Calculated properties

Calculations on Zn(Si)-Cr(i) in elemental silicon (charge -1, spin 5/2, about C3v symmetry, nucleus: Cr with 1 Zn at 2.48 Å and 9 Si at 2.51 to 2.78 Å, part of the defect and with the most spin) with r2SCAN on HSE06 geometries (remark: not checked against measurements) yield a chromium-53 nuclear quadrupole coupling constant (NQCC) of 5.03 MHz.